First-principles data

zinc blende boron phosphide [F-43m], Mg_i by hybrid DFT (HSE06) (remark: this charge state isn't settled) → nearest-neighbour Mg–B distance, charge state +1 2.08 Å, nearest-neighbour Mg–B distance, charge state 0 2.07 Å